Simulation summary

Task: estimate the DD-RSH-CAM result for a substitutional K impurity at the In site (K(In)) in ordered In0.25Al0.75As [P-43m, No. 215] (ordered alloy).
Answer: nearest-neighbour K–As distance, charge state +2 2.96 angstrom, K off-site displacement, q = +2 0.92 angstrom, nearest-neighbour K–As distance, charge state +1 2.94 angstrom, K off-site displacement, q = +1 0.71 angstrom, nearest-neighbour K–As distance, charge state 0 2.88 angstrom and K off-site displacement, q = 0 0.72 angstrom